YCoAl2 [Cmcm], on the lattice of YCoIn2 by HSE06 → density of states within about 0.2 eV of the Fermi level 0.467 states/eV per atom
LaAgMgAl4 [P4/mmm, #123], fixed LaAgMgIn4 cell by HSE12s → density of states within about 0.2 eV of the Fermi level 0.422 states/eV per atom
Ru2C [Pnnm, #58] by AM05 → density of states within about 0.2 eV of the Fermi level 1.033 states/eV per atom
GeSbTe3 [P2_1/m, #11], at 1 GPa by LAK (remark: doubtful) → density of states within about 0.2 eV of the Fermi level 0.512 states/eV per atom
Cu2Zn4GeSi [P-6m2, #187] by r2SCAN+D3(BJ) → density of states within about 0.2 eV of the Fermi level 0.296 states/eV per atom
Zr2Cu2GaAl [P-6m2, #187], fixed Zr2Pt2GaAl cell by LDA → density of states within about 0.2 eV of the Fermi level 0.739 states/eV per atom
YRuGa [P-6m2] by WC → density of states within about 0.2 eV of the Fermi level 0.684 states/eV per atom, mean Fermi velocity 4.566 10⁵ m/s
Mo6B3C [Amm2], -1.5% biaxial strain in the (001) plane by HSE06 → density of states within about 0.2 eV of the Fermi level 0.381 states/eV per atom, energy relative to the unstrained cell 6.658 meV/atom, mean in-plane stress, positive in tension -6.082 GPa